Simulation summary

Crystal  System  Theory  Remark  Transition level above valence band of orthorhombic HfO2 (0/-1) [eV]  Transition level below conduction band of orthorhombic HfO2 (0/-1) [eV]  Transition level above valence band of amorphous SiO2 (0/-1) [eV]  Transition level below conduction band of amorphous SiO2 (0/-1) [eV]
interstitial O near the interface of orthorhombic HfO2(100) on amorphous SiO2  0.1 Å into the orthorhombic HfO2 from interface 1, bonded to 4 Hf at charge +1, bonded to 3 Hf at charge -2  HSE  one site in one model; a metastable level; the defect moves or rebonds away from this site; its depth differs with its charge; this method missed its lab check  3.44  2.60  4.01  3.46